First-principles data

According to PBEsol, the (100) surface of CaGeO3 perovskite (Pnma) (10.6 Å film) has a surface energy of 1.22 J/m^2.
According to HSE06, the (100) surface plane of RbICl (P-1) (18.3 Å film) has a surface energy of 0.15 J/m^2.
At the PBEsol level, the (0001) surface of IrZn2Ge (P63/mmc) (4.1 Å film) shows a surface energy of 1.37 J/m^2.
At the HSE06 level, the (001) surface plane of ThPt2 (I4/mmm) (7.2 Å film) (remark: doubtful: it includes the strain energy of another functional's geometry) shows a surface energy of 1.15 J/m^2.